With r2SCAN meta-GGA, we obtain for Be on Nb's site in Nb2N [P-31m] (remark: not checked against measurements) a Be impurity formation energy, referenced to bulk Be and bulk Nb of 2.41 eV. With DD-PBE0 on r2SCAN geometries, we obtain for amorphous HfO₂ with one added Ca atom (q = +2 e, Fermi level in mid-gap, arithmetic mean over the global-minimum sites of the cells) (remark: not checked against measurements; a learned potential made the glass) a solution energy relative to a free Ca atom of -5.83 eV. With RPBE on r2SCAN geometries, we obtain for a Pt atom occupying a Ta lattice site in Ta₂N (tantalum heminitride) [P3̄1m] (Δμ_i ≤ 0 and vacancy E_f ≥ 0 as the only bounds on the rich limits, no limits from other compounds) (remark: not checked against measurements) a defect formation energy of dissolved Pt, Ta-rich chemical potentials, bulk Pt reference of 2.25 eV and a defect formation energy of dissolved Pt, N-rich chemical potentials, bulk Pt reference of 1.07 eV. With r2SCAN on r2SCAN+rVV10 geometries, we obtain for one Kr atom in a-Si:H with 10 at.% H (H₁₂Si₁₀₈ model) (lowest-energy site in one cell, centered 2.16 Å from the nearest atom of the pristine glass, shortest contact Kr–H 2.54 Å) (remark: not checked against measurements; a learned potential made the glass) a dissolution energy (referenced to the free gas, negative if favorable) of 0.59 eV. With HSE06 on r2SCAN geometries, we obtain for an extra nickel atom in amorphous SiOₓ where x = 1.5 (q = +1 e, Fermi level in mid-gap, arithmetic mean over the global-minimum sites of the cells) (remark: not checked against measurements; the glass is a bond-switching model; this method may prefer other sites) a solution energy relative to a free Ni atom of -1.06 eV. With RPBE on r2SCAN geometries, we obtain for an extra Ge atom in amorphous MoN (relaxed from the largest voids, mean over sites) (remark: not checked against measurements; a learned potential made the glass; an estimate, as the glass settled further at some sites) a solution energy with bulk germanium as the reference state of 1.32 eV. With RPBE on rescaled r2SCAN geometries, we obtain for O trapped at a vacancy of N in N₂TaTi [I4₁/amd] (O next to 3 Ta, 3 Ti and 2 N, vacancy formation included, O from O₂ gas, removed N referenced to the pure element) (remark: not checked against measurements; the real crystal is probably full of vacancies, unlike this ideal one) an energy of solution ΔE_sol (ZPE not included) of -1.35 eV and an impurity solution energy after r2SCAN zero-point correction of -1.33 eV. Calculations on Zr on Al's site in NbAl3 [I4/mmm] (the lowest of the inequivalent sites, rich limits set by the pure elements or spontaneous vacancies, ignoring other compounds) with optB86b-vdW on r2SCAN geometries (remark: not checked against measurements) yield a defect formation energy of dissolved Zr, Nb-rich chemical potentials, bulk Zr reference of 0.30 eV and a defect formation energy of dissolved Zr, Al-rich chemical potentials, bulk Zr reference of 0.86 eV. With PBEsol on r2SCAN geometries, we obtain for Os on Ni's site in Ni2Al3 [P-3m1] (rich limits set by the pure elements or spontaneous vacancies, ignoring other compounds) (remark: not checked against measurements) a defect formation energy of dissolved Os, Ni-rich chemical potentials, bulk Os reference of 1.18 eV and a defect formation energy of dissolved Os, Al-rich chemical potentials, bulk Os reference of -0.38 eV. With PBEsol on r2SCAN geometries, we obtain for a Sc atom occupying an Au lattice site in AuAl₂ (gold dialuminide) [Fm3̄m] (Δμ_i ≤ 0 and vacancy E_f ≥ 0 as the only bounds on the rich limits, no limits from other compounds) (remark: not checked against measurements) a defect formation energy of dissolved Sc, Au-rich chemical potentials, bulk Sc reference of 2.97 eV and a defect formation energy of dissolved Sc, Al-rich chemical potentials, bulk Sc reference of 1.61 eV. Calculations on Hf on a lattice site in Re (rhenium) [P6₃/mmc] with RPBE on r2SCAN geometries (remark: not checked against measurements) yield an E_sol(Hf) vs. bulk Hf of 0.86 eV. Calculations on one Ar atom in glassy CaMgSi₂O₆ (lowest-energy site in one cell, centered 2.84 Å from the nearest atom of the pristine glass, shortest contact Ar–O 2.93 Å) with r2SCAN on r2SCAN+rVV10 geometries (remark: not checked against measurements; a learned potential made the glass) yield a dissolution energy (referenced to the free gas, negative if favorable) of 0.05 eV. Calculations on a Zr atom occupying a Ti lattice site in RuTi [Pm3̄m] (Δμ_i ≤ 0 and vacancy E_f ≥ 0 as the only bounds on the rich limits, no limits from other compounds) with optB86b-vdW on r2SCAN geometries (remark: not checked against measurements) yield a defect formation energy of dissolved Zr, Ru-rich chemical potentials, bulk Zr reference of -0.97 eV and a defect formation energy of dissolved Zr, Ti-rich chemical potentials, bulk Zr reference of 0.56 eV. Calculations on an Ir atom occupying a Si lattice site in ZrSi₂ (zirconium disilicide) [Cmcm] (lowest-energy inequivalent site) with PBEsol on r2SCAN geometries (remark: not checked against measurements) yield an Ir impurity formation energy, referenced to bulk Ir and bulk Si of 0.02 eV. Calculations on an additional Co atom in BPSG containing three B and two P atoms for every 14 Si atoms (q = -1 e, Fermi level in mid-gap, arithmetic mean over the global-minimum sites of the cells) with HSE06 on r2SCAN geometries (remark: not checked against measurements; the glass is a bond-switching model) yield a solution energy relative to a free Co atom of -0.53 eV. Calculations on one H2O molecule in glassy MgSiO₃ (lowest-energy site in one cell, centered 2.22 Å from the nearest atom of the pristine glass, shortest contact H–O 1.68 Å) with PBE0-D3(BJ) on r2SCAN+rVV10 geometries (remark: not checked against measurements; a learned potential made the glass; for the intact gas, which may also react with the glass) yield a dissolution energy (referenced to the free gas, negative if favorable) of -1.31 eV.